Simulation summary

| Compound | Space group | System | Functional | Remark | Result |
|---|---|---|---|---|---|
| WTaN2 | P-6m2 | neutral N vacancy, 36-atom cell | PBE | - | N(E) within ~0.4 eV of EF 0.313 states/eV per atom |
| orthorhombic Al2 Ga2 Sr1 | Imm2 | neutral missing Ga atom (5-fold site), simulation box of 25 atoms | PBE+D3(BJ) | - | N(E) within ~0.4 eV of EF 0.318 states/eV per atom |
| 4H-NbSe2 | P-6m2 | - | optB88-vdW | doubtful | N(E) within ~0.4 eV of EF 0.714 states/eV per atom |
| rhombohedral In | R3̄m | neutral vacancy, simulation box of 27 atoms | vdW-DF-cx | - | N(E) within ~0.4 eV of EF 0.458 states/eV per atom |
| orthorhombic ordered Si₃.₅Ge₁.₅C₂ | Imm2 | N substitutional on C (site 1 of 2), x_N = 25% | PBEsol | - | N(E) within ~0.4 eV of EF 0.219 states/eV per atom |
| monoclinic Hf1 O4 W1 | Pc | - | PBEsol | - | N(E) within ~0.4 eV of EF 0.363 states/eV per atom |
| hexagonal C1 Ti2 Zr1 | P6₃/mmc | P substitutional on C, x_P = 12.5% | LDA | - | N(E) within ~0.4 eV of EF 0.854 states/eV per atom |
| ZrTiSi2 | P21/m | - | r²SCAN | - | N(E) within ~0.4 eV of EF 0.333 states/eV per atom |
| Ta3Nb2C5 | R-3m | B substituting for C (next to 6 Nb), 20% B | PBEsol | - | N(E) within ~0.4 eV of EF 0.326 states/eV per atom |
| cubic Pb1 Zn1 | Pm3̄m | - | LAK | doubtful | N(E) within ~0.4 eV of EF 0.430 states/eV per atom |
| tetragonal C1 Hf2 N1 | P4/mmm | - | PBEsol | - | N(E) within ~0.4 eV of EF 0.221 states/eV per atom |
| GeC3Si6 | Cm | - | AM05 | - | N(E) within ~0.4 eV of EF 0.127 states/eV per atom |
| hexagonal In1 Ni1 Th1 | P6̄2m | - | r²SCAN | - | N(E) within ~0.4 eV of EF 0.570 states/eV per atom |
| tetragonal As1 Ni1 Rh1 | P4/nmm | - | r²SCAN | - | N(E) within ~0.4 eV of EF 0.221 states/eV per atom |
| tetragonal Ge1 Mo1 Si5 W2 | I4mm | - | r²SCAN | - | N(E) within ~0.4 eV of EF 0.113 states/eV per atom |
| trigonal C3 Hf1 Nb1 Ta1 | P3m1 | neutral missing Ta atom, simulation box of 24 atoms | PBE | - | N(E) within ~0.4 eV of EF 0.283 states/eV per atom |
| cubic Co1 Fe1 Ge1 V1 | F4̄3m | - | WC | - | N(E) within ~0.4 eV of EF 0.723 states/eV per atom; largest on-site spin moment 1.022 μ_B |
| monoclinic Ba2 Hg3 O14 Pd7 | C2/m | neutral B interstitial defect, simulation box of 26 atoms | PBE | - | N(E) within ~0.4 eV of EF 0.283 states/eV per atom |
| RuVCN | P3m1 | - | PBE | - | N(E) within ~0.4 eV of EF 0.556 states/eV per atom |
| monoclinic Hf1 N5 Ti2 Zr2 | Cm | neutral missing Zr atom (site 2 of 2), simulation box of 30 atoms | r²SCAN | - | N(E) within ~0.4 eV of EF 0.271 states/eV per atom |
| orthorhombic Bi3 Ga5 P2 | Imm2 | - | LDA | - | N(E) within ~0.4 eV of EF 0.108 states/eV per atom |
| Rh3Si2 | P-3m1 | Fe substituting for Rh (12-fold site), 1 in 18 | r²SCAN | - | N(E) within ~0.4 eV of EF 0.238 states/eV per atom; spin polarization P close to the Fermi level -6.85 %; M_tot per cell 1.791 μ_B; largest on-site spin moment 1.969 μ_B |
| NaCl-type AlAs | - | neutral missing As atom, simulation box of 54 atoms | LDA | - | N(E) within ~0.4 eV of EF 0.330 states/eV per atom |
| hexagonal S2 Sn1 Ta1 | P6₃/mmc | neutral missing Sn atom, simulation box of 32 atoms | PBE | - | N(E) within ~0.4 eV of EF 0.367 states/eV per atom |